Simulation summary

Within r2SCAN with a full core hole, an O atom (of a hydroxyl; neighbours Zn at 2.14 Å (which has 5 O), In at 2.17 Å (6 O), In at 2.22 Å (6 O); H at 0.980 Å; 0.98 Å from the defect) at interstitial H (charge +1; as a hydroxyl; nearest metals In at 2.6 Å, In at 2.6 Å, Zn at 2.7 Å, Zn at 2.8 Å and Zn at 3.0 Å) in amorphous In-Zn oxide (In:Zn = 2:1) (remark: such values missed their lab check; a learned potential made the glass; includes a lasting rearrangement of the glass) is found to have a shift in the O K-edge absorption threshold with respect to the same atom without the defect of 1.96 eV and a change in oxygen K-edge X-ray absorption centroid energy from that of the same atom without the defect of 0.89 eV.
Within PBEsol ΔSCF on r2SCAN+rVV10 geometries, a surface Ru atom (bonded to 9 Ru, and to 2 C and Ni of the adsorbate; 0.1 Å above the adsorbate-free surface's top heavy atom) beside intact adsorbed NiCp2 on bare Ru(0001) (coverage 0.99 per nm²) (remark: its lab check passed, but had no case like this; partly dissociated, with a bond stretched by over 18%) is found to have an EB(Ru 3d5/2) (EF = 0, calibrated to one experimental line) of 279.81 eV and a Ru 3d5/2 core-level shift with respect to the substrate line of -0.18 eV.